First-principles data

a-In–Ga–Zn–O with cation ratio In:Ga:Zn = 3:1:2, O atom (bonded to 1 Ga and 3 Zn at 1.91 to 2.02 Å), defect-free quenched configuration #1
functional: r²SCAN
remark: such values missed their lab check; a learned potential made the glass
electric quadrupole coupling constant C_Q of the O-17 nucleus: -1.96 MHz
asymmetry parameter of the nuclear quadrupole interaction: 0.64

hydroxylated (10-10) surface of wurtzite ZnO (3.0 terminal OH/nm², 3.0 bridging OH/nm², 3.0 H2O/nm²), band of the symmetric O-H stretch of hydrogen-bonded OH2 bonded to Zn (4 modes per cell), A_cell = 1.3 nm²
functional: rev-vdW-DF2
remark: not checked against measurements
I_IR per cell (E ⊥ surface): 80 km/mol

gaseous Zn(CH2SiMe3)Cl, name: chloro(trimethylsilylmethyl)zinc
functional: ωB97M-V without VV10//ωB97X-D3(BJ)
remark: not checked against measurements
isotropic static electronic polarizability: 17.0 Å³

a-Al2O3 with an OH site density of 7.2 sites/nm², reaction O-H* + MoCl5 → O-MoCl4* + HCl at a full inhibitor layer of ethanethiol (bound by EtSH + OH* → C2H5S* + H2O; 4.5 per nm²), slab cell with a surface area of 1.11 nm²
functional: HSE06-D3(BJ)//r2SCAN+rVV10
remark: not checked against measurements; an unconfirmed saddle; one patch of a glass that a learned potential made; the slab has a lower form
transition-state level, with the zero of energy at the separated reactants: 0.85 eV
transition-state energy relative to the adsorbed state: 2.16 eV
inhibitor-induced shift in transition-state energy (inhibited minus uninhibited surface, each at its best site): 2.30 eV

V_O near the a-Al2O3/a-SiO2 interface, 0.5 Å into the amorphous SiO2 from interface 1, total charge +1, reaction: H in the O vacancy → the vacancy + H on a nearby anion
functional: r²SCAN
remark: one path at one site in one model; the products have a lower arrangement; not checked against measurements
ΔE_rxn: 1.52 eV

one added water molecule (whole or as two hydroxyls) in amorphous In-Ga-Zn oxide (In:Ga:Zn = 2:1:1), at a site beside a void where it rests at charge 0 as two hydroxyls, with O bonded to Zn at 2.06 Å, In at 2.11 Å, and O bonded to Ga at 1.85 Å, Zn at 2.04 Å, Fermi level at the conduction band minimum, against water vapour
functional: r²SCAN
remark: a learned potential made the glass; not checked against measurements, and a related check on crystals missed; without dispersion; one site in one model
formation energy of the defect in the 0 charge state: -1.35 eV

bare (0001) face of ruthenium, reaction Hf(OtBu)4 → C16H35HfO4* + H* (by C-H scission; Hf(OtBu)4 = tetrakis(tert-butoxo)hafnium), 10 Pa gas pressure, 1.57 nm² cell
functional: transition-state theory on r2SCAN+rVV10
remark: this method missed its lab check on sticking probabilities; with estimated vibrations
activation energy of the reaction from the adsorbed state, from the local Arrhenius slope at 250 °C: 0.46 eV
log10 of the prefactor of the reaction from the adsorbed state in s⁻¹ at 250 °C: 13.2
base-10 logarithm of the unimolecular rate constant from the adsorbed state in s⁻¹ at 250 °C: 8.7
log10 of the reverse rate constant in s⁻¹ at 250 °C: 5.0
log10 of the probability of reaction per gas-surface collision at 250 °C: 0.0

(11-23) TB in WC (WC type)
functional: r²SCAN
remark: not checked against measurements
ideal work of separation referenced to relaxed pristine surfaces: 4.97 J/m²
bulk W_sep on the GB planes: 9.04 J/m²

Ta(110) (clean surface), ordered monolayer of the carboxylic acid C5H10O2 (R-COOH → RCOO* + ½ H2, R = butyl), packing density 5.21 molecules/nm², 2 per supercell
functional: rev-vdW-DF2
remark: this kind of calculation missed its lab check; such tilts were far too large; a carboxylate has bent over, and binds through its carbon too
mean chain tilt from the substrate normal: 30.5 degrees

CHOH* → COH* + H* on the Si-terminated C54-TiSi2(111) surface
functional: RPBE//rev-vdW-DF2
remark: not checked against measurements
energy change of the surface reaction, each species adsorbed on its own: 0.22 eV

isolated neutral Si–Ca atom pair, lowest state found, E(AB) − E(A) − E(B)
functional: scalar-relativistic Hartree-Fock
remark: not checked against measurements
interaction energy at a separation of 0.45 Å: 903.2 eV
interaction energy at a separation of 0.5 Å: 673.1 eV
interaction energy at a separation of 0.6 Å: 404.7 eV
interaction energy at a separation of 0.7 Å: 265.8 eV
interaction energy at a separation of 0.8 Å: 183.8 eV
interaction energy at a separation of 0.9 Å: 126.8 eV

Co(0001) (clean surface), ordered monolayer of the thiol C12H23F3S (R-SH → RS* + ½ H2, R = 12,12,12-trifluorododecyl), packing density 4.76 molecules/nm², 1 per supercell
functional: rev-vdW-DF2
remark: not checked against measurements; uncertain by about 0.2 μB
m_spin(coated FM slab) − m_spin(uncoated FM slab): -0.7 μB per molecule

ZrO2, tetragonal, S.G. P42/nmc, 6.25% of cation sites occupied by Ce, -3% biaxial strain relative to the polar phase's (111) plane, lowest-energy orientation for this phase, one Zr30Ce2O64 SQS cell
functional: GGA-PBEsol
remark: the same calculation in r2SCAN+rVV10 missed its lab check; the tetragonal cell is distorted, and is tetragonal only on average
average clamped static dielectric constant: 28.8
static relative permittivity perpendicular to the film plane, strain held fixed, 4-fold axis inclined about 55° to the normal: 25.3
minimum principal value of the static relative permittivity tensor at fixed strain: 17.7
median principal value of the static relative permittivity tensor, constant strain: 29.2
highest principal component of the static clamped-strain permittivity: 39.6

surface reaction CH2N_ads → HCN_ads + H_ads on Al3Sc(111), Al/Sc termination
functional: optB88-vdW//rev-vdW-DF2
remark: not checked against measurements
energy change of the surface reaction, each species adsorbed on its own: 0.20 eV

a-In–Ga–Zn–O with cation ratio In:Ga:Zn = 1:3:2, O atom (of a hydroxyl; neighbours Ga at 1.84 Å (which has 4 O), In at 2.17 Å (6 O); H at 0.997 Å; 1.0 Å from the defect) at interstitial H (charge +1; as a hydroxyl; nearest metals Zn at 2.4 Å, Ga at 2.4 Å, In at 2.7 Å, Zn at 3.1 Å and In at 3.1 Å)
functional: LAK with a full core hole on r2SCAN geometries
remark: such values missed their lab check; a learned potential made the glass
O K-edge absorption onset shift relative to the same atom without the defect: 1.83 eV
O K-edge XAS centroid shift vs. the same atom in the defect-free structure: 1.09 eV

bare (111) face of platinum, reaction Ru(tmm)(CO)3 → Ru(tmm)(CO)2* + CO* (Ru(tmm)(CO)3 = tricarbonyl(trimethylenemethane)ruthenium) at a full inhibitor layer of (dimethylamino)trimethylsilane (bound by SiMe3(NMe2) → SiC5H14N* + ½ H2; 1.8 per nm²), less one molecule per cell,, 10 Pa gas pressure, 1.67 nm² cell
functional: transition-state theory on r2SCAN+rVV10
remark: not checked against measurements; the product can fall back, so it assumes a further step that takes 1 s; with estimated vibrations
log10 of the net turnover frequency in s⁻¹ at 150 °C, neglecting competing reactions: 1.2
log10 of the net turnover frequency in s⁻¹ at 250 °C, neglecting competing reactions: 1.3
log10 of the net turnover frequency in s⁻¹ at 350 °C, neglecting competing reactions: 1.3